DFT results

Compound  Space group  Method  Result
Cs2LiTi3F12  R-3m  r2SCAN+U  magnetic moment 0.17 μB/atom
TaWSi4  C2/m  DFT (r2SCAN)  absorptive part of the interband relative permittivity at 3 eV 18; absorptive part of the interband relative permittivity at 5 eV 23
Pt3Bi4  C2/m  r2SCAN+rVV10  formation energy from the elements -0.25 eV/atom
Zn3BeS4  I-42m  DFT (r2SCAN)  bulk elastic modulus 83 GPa
Sc3Ga3Al2  Cmcm  DFT (r2SCAN)  elastic constant C44 47.1 GPa; elastic constant C55 61.2 GPa; elastic constant C66 63.8 GPa
InTeSe  P21/c  r2SCAN+rVV10  b-axis hole effective mass 0.23 m_0; m_h at 6° to the (100) plane normal 0.73 m_0; effective mass of holes at 6° to the c-axis 1.5 m_0
Y2PtAu  Fm-3m  DFT (r2SCAN)  λ_dip (reflectance) 390 nm; R_min at the reflectivity dip 28 %
CsNbF6  R-3  DFT (r2SCAN)  bulk elastic modulus 14 GPa
Ca2FeRuB2  P-4m2  r2SCAN+rVV10  average QTAIM atomic volume of Ca 20.3 Å3; average QTAIM atomic volume of Fe 11.9 Å3; average QTAIM atomic volume of Ru 17.5 Å3; average QTAIM atomic volume of B 17.1 Å3
CuAuSn2  P-3m1  DFT (r2SCAN)  atomic volume 20.7 Å³/atom
KThSb2Se6  P21/c  r2SCAN+rVV10  formation energy from the elements -1.06 eV/atom
Ti5Si2Bi  I4/mcm  DFT (r2SCAN)  mean imaginary part of the interband dielectric function from 800 to 2500 nm 31
BaZnGa6  P4/mmm  DFT (r2SCAN)  unscreened Drude plasma energy 5.26 eV; minimum Drude plasma frequency over polarization directions 3.55 eV; lowest plasmon frequency 12.46 eV; −Re(ε)/Im(ε) at a wavelength of 633 nm 0.16; α_s (opaque sample) 33 %; luminous transmittance of a 10 nm thick film 20 %
MgPd2Sb  P4/mmm  DFT (r2SCAN)  absorptive part of the interband relative permittivity at 0.5 eV 22; absorptive part of the interband relative permittivity at 0.75 eV 32; absorptive part of the interband relative permittivity at 1 eV 22; absorptive part of the interband relative permittivity at 1.25 eV 11; absorptive part of the interband relative permittivity at 1.5 eV 8.3; absorptive part of the interband relative permittivity at 2 eV 6.5
SmPt2Ge2  P4/nmm  DFT (r2SCAN)  product of resistivity and electron mean free path along the least favourable axis 33.0 ×10⁻¹⁶ Ω m²
RbWCl6  C2/c  r2SCAN+U+rVV10 shifted to the HSE06 gap  long-wavelength index of refraction 2.12; ε_inf 4.50; index of refraction at 589 nm 2.42; birefringence in the long-wavelength limit 0.069; Δn(589 nm) 0.143; direct optical absorption onset E_onset at 1 μm⁻¹ 1.49 eV